[RPBE + transition-state theory with r2SCAN vibrations] PdSi (space group Pnma), 0.2 at.% Si-rich (remark: the same calculation in r2SCAN missed its lab check on diffusion in compounds; a lower path may exist): E_a of the net-transport (non-tracer) diffusivity of Pd along a at 300 °C = 2.04 eV, base-10 logarithm of the net-transport diffusion coefficient of palladium along [100], as distinct from its tracer value, in cm²/s at 100 °C = -29.9, base-10 logarithm of the net-transport diffusion coefficient of palladium along [100], as distinct from its tracer value, in cm²/s at 300 °C = -20.7, base-10 logarithm of the net-transport diffusion coefficient of palladium along [100], as distinct from its tracer value, in cm²/s at 400 °C = -18.0
[r2SCAN + transition-state theory with r2SCAN vibrations] Al3Pd2 (space group P-3m1), stoichiometric composition (remark: this method missed its lab check on diffusion in compounds; a lower path may exist): E_a(Pd, ∥ c, 300 °C) for net transport, non-tracer = 3.51 eV, log₁₀ of the c-axis Pd diffusivity for net mass transport (not the tracer diffusivity) in cm²/s at 100 °C = -47.3, log₁₀ of the c-axis Pd diffusivity for net mass transport (not the tracer diffusivity) in cm²/s at 300 °C = -30.7, log₁₀ of the c-axis Pd diffusivity for net mass transport (not the tracer diffusivity) in cm²/s at 400 °C = -26.2, Arrhenius pre-exponential term for net Pd transport diffusivity along [001], not tracer diffusivity = 1 cm²/s, activation volume for net-transport (non-tracer) diffusion of Pd along the c axis = 0.95 atomic volumes